Calculated properties

Task: estimate the LC-ωPBE-D3(BJ)/SMD//B3LYP-D4 with no outer waters result for the aqueous conversion of [MoF(OH)4(H2O)]⁻ (distorted octahedral, triplet) to [MoOF(OH)2(H2O)]⁻ (trigonal bipyramidal, singlet) (balanced by liquid water) (remark: not checked against measurements).
Answer: ΔG⦵ at 25 °C 38.3 kJ/mol

Q: What does PBE0-D3(BJ)/SMD//B3LYP-D4 with no outer waters give for the aqueous conversion of [NbO(O2)(OH)(H2O)3] (distorted pentagonal bipyramidal, singlet, ligand bound by 2 O) to [Nb(O2)(OH)3(H2O)] (trigonal prismatic, singlet, ligand bound by 2 O) (balanced by liquid water; ligand, in any protonation state: peroxide) (remark: not checked against measurements)?
A: The ΔG⦵ at 25 °C is -14.9 kJ/mol.